Compound & System & Method & Remark & Thermochemical threshold E$_{th}$(0 K) [eV] \\
\hline
appearance of F⁺ from gaseous GaF(OH) under electron impact (co-products: Ga(OH) + 2 e⁻) & - & CCSD(T)//ωB97X-D3(BJ) & not checked against measurements & 20.51 \\
the gas-phase dissociative ionization e⁻ + Nb(NtBu) → Nb + NtBu⁺ (rearranged) + 2 e⁻ & - & CCSD(T)//ωB97X-D3(BJ) & not checked against measurements; some of this molecule's thresholds have a large triples correction & 11.68 \\
appearance of Cl⁺ from gaseous TiCl$_{2}$(OH) under electron impact (co-products: TiCl(OH) + 2 e⁻) & - & PBE0-D3(BJ)//ωB97X-D3(BJ) & not checked against measurements & 17.64 \\
dissociative electron attachment to gas-phase VI$_{2}$ yielding VI⁻ + I & - & PBE0-D3(BJ)//ωB97X-D3(BJ) & not checked against measurements; a ground state's spin is unsure & 2.21 \\
gas-phase ion-pair formation e⁻ + SiMe3F → SiMe3⁺ + F⁻ + e⁻ & - & B2GP-PLYP-D3(BJ)//ωB97X-D3(BJ) & not checked against measurements & 9.63 \\
gas-phase dissociative electron attachment e⁻ + Co(NH2)(chd) → Co(chd) + NH2⁻ & chd: 1,3-cyclohexadiene & PBE0-D3(BJ)//ωB97X-D3(BJ) & not checked against measurements; a ground state's spin is unsure & 2.88 \\
dissociative electron attachment to gas-phase BHI$_{2}$ yielding BHI⁻ + I & - & B2GP-PLYP-D3(BJ)//ωB97X-D3(BJ) & not checked against measurements & 2.48 \\
the gas-phase dissociative electron attachment e⁻ + (CF3)2CHOH → (CF3)2COH⁻ + H & parent molecule: hexafluoroisopropanol & r²SCAN-D4//ωB97X-D3(BJ) & not checked against measurements & 1.92 \\
gas-phase dissociative electron attachment e⁻ + ZrCl3(SMe) → ZrCl3 + SMe⁻ & - & PBE0-D3(BJ)//ωB97X-D3(BJ) & not checked against measurements & 1.84 \\
gas-phase dissociative electron attachment e⁻ + Hf(tBu)Cl3 → HfCl3⁻ + tBu & - & PBE0-D3(BJ)//ωB97X-D3(BJ) & not checked against measurements & 1.65 \\
TaF + O⁻ channel of DEA to gaseous TaOF & - & B2GP-PLYP-D3(BJ)//ωB97X-D3(BJ) & not checked against measurements; spin-contaminated & 6.64 \\
gas-phase dissociative ionization e⁻ + PMe2(OSiMe3) → PMe(OSiMe3)⁺ + CH3 + 2 e⁻ & - & B2GP-PLYP-D3(BJ)//ωB97X-D3(BJ) & not checked against measurements & 9.78 \\
gas-phase dissociative ionization e⁻ + MgH(NMe2) → MgH + NMe2⁺ + 2 e⁻ & - & PBE0-D3(BJ)//ωB97X-D3(BJ) & not checked against measurements; a ground state's spin is unsure; the ion is taken intact, though it has a lower isomer & 11.38 \\
the gas-phase ion-pair formation e⁻ + Sn(NMe2) → Sn⁺ + NMe2⁻ + e⁻ & - & CCSD(T)//ωB97X-D3(BJ) & not checked against measurements & 9.20 \\
the gas-phase dissociative electron attachment e⁻ + APTES → CH3CH2OSi(O)(OCH2CH3)CH2CH2CH2NH2 + C2H5⁻ & parent molecule: (3-aminopropyl)triethoxysilane & PBE0-D3(BJ)//ωB97X-D3(BJ) & not checked against measurements & 4.04 \\
gas-phase dissociative ionization e⁻ + Mg(vinyl)Cl → Mg(vinyl)⁺ + Cl + 2 e⁻ & - & PBE0-D3(BJ)//ωB97X-D3(BJ) & not checked against measurements & 11.52 \\
the gas-phase dissociative ionization e⁻ + Al(vinyl)Cl2 → AlCl2 + C2H3⁺ + 2 e⁻ & - & PBE0-D3(BJ)//ωB97X-D3(BJ) & not checked against measurements & 12.46 \\
gas-phase dissociative electron attachment e⁻ + MgEt(NH2) → Mg(NH2) + C2H5⁻ & - & r²SCAN-D4//ωB97X-D3(BJ) & not checked against measurements & 2.54 \\
gas-phase ion-pair formation e⁻ + EtSH → CH2CH2SH⁺ (rearranged) + H⁻ + e⁻ & parent molecule: ethanethiol & ωB97M-V//ωB97X-D3(BJ) & not checked against measurements & 10.14 \\
gas-phase dissociative electron attachment e⁻ + P(NMe2) → P⁻ + NMe2 & - & PBE0-D3(BJ)//ωB97X-D3(BJ) & not checked against measurements & 2.04 \\
the gas-phase ion-pair formation e⁻ + Hdmap → CH3CH(CH2)OH⁺ (rearranged) + NMe2⁻ + e⁻ & parent molecule: 1-dimethylamino-2-propanol & ωB97M-V//ωB97X-D3(BJ) & not checked against measurements & 8.62 \\
the gas-phase dissociative electron attachment e⁻ + ZnCl(OEt) → Zn(OEt) + Cl⁻ & - & CCSD(T)//ωB97X-D3(BJ) & not checked against measurements & 1.02 \\
the gas-phase dissociative ionization e⁻ + GaMe(O2CH) → Ga(O2CH) + CH3⁺ + 2 e⁻ & - & ωB97M-V//ωB97X-D3(BJ) & not checked against measurements & 10.73 \\
F⁻ + GaHF⁺ ion-pair channel of gas-phase GaHF$_{2}$ under electron impact & - & CCSD(T)//ωB97X-D3(BJ) & not checked against measurements & 10.13 \\
dissociative electron attachment to gas-phase WH$_{2}$F$_{2}$ yielding WH$_{2}$F⁻ + F & - & PBE0-D3(BJ)//ωB97X-D3(BJ) & not checked against measurements; a ground state's spin is unsure & 4.63 \\
OsCl$_{3}$ + Cl⁻ channel of DEA to gaseous OsCl$_{4}$ & - & CCSD(T)//ωB97X-D3(BJ) & not checked against measurements; a ground state's spin is unsure & -0.81 \\
the gas-phase dissociative ionization e⁻ + TiEtCl2 → TiEtCl + Cl⁺ + 2 e⁻ & - & B2GP-PLYP-D3(BJ)//ωB97X-D3(BJ) & not checked against measurements & 17.74 \\
electron ionization of gaseous CoF(NH$_{2}$) with neutral loss of CoF to leave NH$_{2}$⁺ and 2 free electrons & - & B2GP-PLYP-D3(BJ)//ωB97X-D3(BJ) & not checked against measurements; a ground state's spin is unsure & 14.76 \\
gas-phase dissociative ionization e⁻ + InMe2(OSiH3) → InMe2⁺ + SiH3O + 2 e⁻ & - & r²SCAN-D4//ωB97X-D3(BJ) & not checked against measurements & 9.99 \\
appearance of I⁺ from gaseous GaF$_{2}$I under electron impact (co-products: GaF$_{2}$ + 2 e⁻) & - & ωB97M-V//ωB97X-D3(BJ) & not checked against measurements & 13.15 \\
O⁻ + CoO⁺ ion-pair channel of gas-phase CoO$_{2}$ under electron impact & - & r²SCAN-D4//ωB97X-D3(BJ) & not checked against measurements; a ground state's spin is unsure & 11.03 \\
gas-phase dissociative electron attachment e⁻ + ZnMe(OPh) → ZnMe⁻ + OPh & - & B2GP-PLYP-D3(BJ)//ωB97X-D3(BJ) & not checked against measurements; spin-contaminated & 2.62 \\